{"formula": "tetragonal dititanium nitride (Ti2N)", "sg": "P42/mnm, no. 136", "case": "point defect Co_N", "xc": "optB86b-vdW on r2SCAN geometries", "remark": "not checked against measurements", "Co impurity formation energy, referenced to bulk Co and N2 [eV]": 6.10}
{"formula": "adsorbate-free Mo(110)", "case": "surface Mo atom (bonded to H and 10 Mo, and to Al of the adsorbate; 0.1 Å above the adsorbate-free surface's top heavy atom) beside reacted AlHMe2 (split into CH3Al (on Mo), H (on Mo) and CH3 (on Mo)), coverage = 0.89/nm2", "xc": "r2SCAN ΔSCF on r2SCAN+rVV10 geometries", "remark": "its lab check passed, but had no case like this; other products may be lower", "Mo 3d5/2 core-level binding energy relative to E_F (calibrated against one experimental peak) [eV]": 227.75, "XPS chemical shift of Mo 3d5/2 from the substrate component [eV]": -0.15, "Mo 3d5/2 initial-state shift vs. the substrate line [eV]": -0.05, "Mo 3d5/2 final-state shift vs. the substrate line [eV]": -0.10}
{"formula": "non-crystalline In-Ga oxide of metal composition In:Ga = 1:1", "case": "Ga atom (bonded to 4 O; 2.75 Å from the defect) at an O vacancy holding one H (charge +1; as H on metal; the missing O was bonded to 1 In and 3 Ga; nearest metals Ga at 1.8 Å, In at 2.0 Å, Ga at 2.5 Å, Ga at 2.7 Å and Ga at 3.0 Å)", "xc": "r²SCAN", "remark": "not checked against measurements; a learned potential made the glass; without the cell's charged background, about 0.2 eV higher per unit of positive charge; with the core hole its sign may differ", "initial-state Ga 1s binding energy relative to the average for gallium in the defect-free film [eV]": 0.22, "initial-state ΔBE(Ga 1s) vs. the same atom without the defect [eV]": 0.06}
{"formula": "gas-phase reaction e + SbHBr2 → SbHBr + Br⁺ + 2e", "xc": "ωB97M-V//ωB97X-D3(BJ)", "remark": "not checked against measurements", "thermochemical threshold at 0 K [eV]": 14.33}
{"formula": "gas-phase dissociation PO(OMe) → P(OMe) + O", "xc": "r2SCAN-D4//ωB97X-D3(BJ)", "remark": "not checked against measurements", "ΔE_diss(0 K) [eV]": 7.01}
{"formula": "F on O's site in amorphous InGaZnO4", "case": "at an O site originally bonded to Ga at 1.91 Å, In at 2.14 Å, In at 2.26 Å, In at 2.33 Å", "xc": "r²SCAN", "remark": "a learned potential made the glass; not checked against measurements; one site in one model", "O-vacancy filling reaction energy vs. ½F2 (q_empty = 0, q_filled = +1, E_F at CBM, favorable below zero) [eV]": -5.40, "O-vacancy filling reaction energy vs. ½F2 (q_empty = +2, q_filled = +1, E_F at CBM, favorable below zero) [eV]": -4.86}
{"formula": "gas-phase reaction cyclo[C(CH2CH3)CH2CH2CH2CH2CH] → cyclo[C(CH2CH3)CH2CH2CH2CHCH] + H", "xc": "a collision-limit estimate on CCSD(T)//PBE0-D3(BJ) with Lindemann falloff", "remark": "not checked against measurements", "decadic logarithm of the maximum rate coefficient in s⁻¹ at 300 °C in 100 Pa of N2": -14.8}
{"formula": "interstitial O2 molecule in amorphous In-Ga-Zn oxide (In:Ga:Zn = 2:1:3)", "case": "at a site beside a void where it rests at charge 0 as a triplet O2 molecule, with O bonded to Zn at 2.29 Å, and O bonded to In at 2.55 Å", "xc": "r²SCAN", "remark": "a learned potential made the glass; not checked against measurements, and a related check on crystals missed; one site in one model; includes a lasting rearrangement of the glass", "effective correlation energy U [eV]": -0.04}
{"formula": "a Si dangling bond (backed by three O) near the interface of SiO2 on Si0.5Ge0.5(001) strained to Si", "case": "3.2 Å into the amorphous SiO2 from interface 2", "xc": "TASK", "remark": "one site in one model; shallow levels aren't counted", "thermodynamically stable charge state for all Fermi levels in the Si0.5Ge0.5 gap [e]": 0.00}
{"formula": "β-Si3N4(0001) covered with NH2 (6.0 nm⁻²) and NH (6.0 nm⁻²)", "case": "band of the bend of CH bonded to two C and Hf (mixed with the C-C stretch of CH bonded to two C and Hf; the 2nd highest in wavenumber of 5 such; 2 modes per cell) at the reacting site after the step N-H* + HfCp(NMe2)3 → N-Hf(C5H5)(NMe2)2* + HNMe2, 1.5 nm² surface cell", "xc": "r2SCAN+rVV10", "remark": "not checked against measurements; the product may have lower forms", "IR intensity per cell from the dynamic dipole normal to the surface [km/mol]": 0.1}
{"formula": "monoclinic hafnium oxide", "sg": "P21/c, no. 14", "case": "point defect Os_Hf, total magnetic moment 1 μB for q = -1 and 0 μB for q = -2", "xc": "r²SCAN", "remark": "such energies were too low in their lab check", "vertical photoionization energy for electron emission from charge state -2 [eV]": 1.86}
{"formula": "Al/Rh-terminated RhAl(110) with one Al atom 4.3 Å below the surface replaced by Si", "xc": "RPBE on rescaled rev-vdW-DF2 geometries", "remark": "the same calculation in rev-vdW-DF2 missed its lab check on pure metals", "E_f(Si_Al) with respect to solid Si and Al [eV]": 0.74}
{"formula": "tin atom replacing tungsten next to a missing selenium atom in a free-standing 2H-WSe2 monolayer", "xc": "HSE06", "remark": "such sites, shapes and spins missed their lab check", "net spin polarization N_↑ − N_↓ in the +1 charge state [Bohr magnetons]": 1, "nearest-neighbour Sn–Se distance in charge state +1 [Å]": 2.61, "Q_B(Sn) at q = +1 [e]": 0.83, "nearest-neighbour Sn–Se distance in charge state 0 [Å]": 2.66, "Q_B(Sn) at q = 0 [e]": 0.86, "net spin polarization N_↑ − N_↓ in the -1 charge state [Bohr magnetons]": 1}
{"formula": "SiOₓ (amorphous, x = 1.5, cell formula Si44O66)", "case": "reaction Si-O + H2O → Si-OH + H-O of one molecule with one Si-O bond, one reaction site chosen for its low-lying saddle point, scissile bond 1.65 Å, target Si with a first shell of 3 O and 1 Si, leaving O shared by 2 Si at an angle of 121°", "xc": "r2SCAN+rVV10", "remark": "the glass is a bond-switching model; the highest of 2 saddles", "theoretical E_g (Γ point, TS) [eV]": 3.02}
{"formula": "adsorbed Al(CH3O)I2 on Al-terminated Al3Ta(110)", "xc": "rev-vdW-DF2", "intra-adsorbate C–O bond length [Å]": 1.44, "longest Al-I bond length in the adsorbate [Å]": 2.69}
{"formula": "amorphous In-Ga-Zn oxide (In:Ga:Zn = 1:1:4)", "case": "O atom (bonded to 1 Ga and 2 Zn; 3.20 Å from the defect) at an O vacancy (charge +2; the missing O was bonded to 2 In and 2 Zn; nearest metals Zn at 2.4 Å, In at 2.4 Å, In at 2.4 Å, Zn at 2.9 Å and Zn at 3.4 Å)", "xc": "r²SCAN", "remark": "such values missed their lab check; a learned potential made the glass; the sign means little, as η is near 1", "nuclear quadrupole coupling constant C_Q of ¹⁷O [MHz]": 3.11, "asymmetry η_Q of the quadrupole coupling tensor": 0.96}
{"formula": "bare Ru(0001) substrate", "case": "ordered monolayer of the alcohol C18H38O (R-OH → RO* + ½ H2, R = octadecyl), areal density 5.29 nm⁻², 1-molecule supercell", "xc": "rev-vdW-DF2", "remark": "this kind of calculation missed its lab check; such tilts were far too large", "tail tilt angle θ from the surface normal [deg]": 2}
{"formula": "gas-phase dissociative electron attachment e⁻ + AlMe3(AsH3) → AlMe3⁻ + AsH3", "xc": "ωB97M-V//ωB97X-D3(BJ)", "remark": "not checked against measurements", "thermochemical threshold at 0 K [eV]": 0.49}
{"formula": "surface reaction SiH2I2* → SiHI2* + H* on the Si-terminated IrSi(011) surface (axes b < a < c)", "xc": "harmonic transition-state theory on r2SCAN+rVV10//rev-vdW-DF2", "remark": "the same calculation in rev-vdW-DF2 missed its lab check on barriers; it probably has a faster way to split", "200 °C forward rate constant, log10(k/s⁻¹)": 12.3, "300 °C forward rate constant, log10(k/s⁻¹)": 12.3, "400 °C forward rate constant, log10(k/s⁻¹)": 12.3, "log₁₀(k_−1/s⁻¹), reverse step, per site with θ = 1 for each reacting adsorbate, T = 300 °C": -5.3, "log10 γ at 300 °C, γ = reaction probability per gas-surface collision": 0.0}
{"formula": "diamond cubic silicon", "case": "point defect N_Si, lowest formation energy configuration for each q", "xc": "HSE06", "relaxation volume (charge state -1, electron reservoir at the VBM) [Å³]": -21.9, "relaxation volume in charge state -1 with the Fermi level at the conduction band minimum [Å³]": -19.0, "dE_f/dε_∥ ((001) biaxial strain, tension positive, charge state -1, E_F = E_VBM) [meV/%]": 168, "minimum ∂E_form/∂ε over orientations, uniaxial tension along [110] with lateral relaxation, charge state -1, Fermi level at E_v [meV/%]": 3, "maximum strain derivative of the defect formation energy over orientations, uniaxial tension along [110], charge state -1, Fermi level at the VBM [meV/%]": 154}
{"formula": "a-SiO2 surface terminated by OH (4.1 nm⁻²), with Ru(PhEt)(Et-chd) anchored through Ru to the O of a surface O-H group whose H has moved to the Et-chd ligand", "case": "reaction Ru(PhEt)(Et-chd·H)* + H2 → Ru(Et-chd·H)(H2)* + PhEt, lateral cell area 1.45 nm², under 10 Pa of gas", "xc": "transition-state theory on optB88-vdW//r2SCAN+rVV10", "remark": "not checked against measurements; a lower path may exist; from a constrained structure, not a true saddle; one patch of a glass that a learned potential made; the precursor's own reaction is doubtful; the slab has a lower form; with estimated vibrations", "log10 of the first-order rate constant for reaction of the adsorbed species, in s⁻¹, at 250 °C": -8.6}
{"formula": "Cu2O(100) with 5.6 bridging OH per nm² (a model of copper's native oxide)", "case": "reaction [C4H9S]* + MoCl5 → Cl* + [C4H9S]MoCl4 at a full inhibitor layer of butanethiol (bound by BuSH + OH* → C4H9S* + H2O; 5.6 per nm²), 1.43 nm² cell, gas at 10 Pa", "xc": "transition-state theory on HSE06-D3(BJ)//r2SCAN+rVV10", "remark": "not checked against measurements; a higher saddle may lie on the way; a surface atom is drawn up, over an unknown barrier; from a constrained structure, not a true saddle; includes a rearrangement of the surface; its electronic state is in doubt; the adsorbed precursor is ionized, so this holds only at about one per cell; the top may be a constrained point on the way into the layer; with estimated vibrations", "Arrhenius activation energy for reaction from the adsorbed state (400 °C) [eV]": 2.33, "log10 of the first-order rate constant for reaction of the adsorbed species, in s⁻¹, at 400 °C": -4.6}
{"formula": "vapor-phase conversion of NbBr5 and SiH2Cl2 into NbBr4Cl and SiH2BrCl by exchange of ligands", "xc": "CCSD(T)//ωB97X-D3(BJ)", "remark": "not checked against measurements", "ΔH of reaction at 298 K [kJ mol⁻¹]": 7.1}
{"formula": "amorphous NbN", "case": "spin-unpolarized", "xc": "PBEsol on rescaled r2SCAN cells", "remark": "not checked against measurements; a learned potential made the glass", "ρ [g/cm³]": 7.61}